First-principles data

baddeleyite-type HfO2, substitutional selenium on the oxygen site, on the O site with 3 Hf neighbours at a mean 2.08 Å, net spin 0 μB at charge +6 and 1 μB at charge +5, in a metastable form at charge +5 by HSE06 (remark: it has rearranged away from the named sites; one charge is never the lowest (negative U); an unsure charge correction; the host also self-traps holes; such barriers missed their lab check, and real ones can be far lower) => hole capture barrier Eb (classical, CCD, initial charge state q = +5) 0.01 eV, hole capture barrier from Marcus theory (initial charge state +5) 0.00 eV